Calculated properties

Formula & Symmetry & Theory & Shear modulus μ [GPa] & Young modulus [GPa] \\
\hline
NaTaO3 & R3c & r2SCAN & 78.7 & 199 \\
intermetallic Ce2Co3Al & R-3m & PBE & 29 & 80 \\
intermetallic TaMoBe4 & P-3m1 & r2SCAN & 148 & 351 \\
NaAlO2 & Pna21 & PBE & 44.5 & 112 \\
KLiTe & P4/nmm & PBE & 11.9 & 30 \\
intermetallic TiRhPd2 & P4/mmm & r2SCAN & 99 & 257 \\
YMn2GeSi & I4mm & r2SCAN & 60 & 148 \\
thallium lutetium copper sulfide (TlLu2CuS4) & Cmcm & r²SCAN+rVV10 & 36 & 91 \\
intermetallic LiAl3 & P63/mmc & r2SCAN & 38 & 95 \\
intermetallic Ni5Zn3Al2 & P4/mmm & r2SCAN & 56 & 151 \\
CdSeO3 & Pnma & r2SCAN & 32 & 86 \\
intermetallic LiMgPdSn & F-43m & PBE & 35 & 91 \\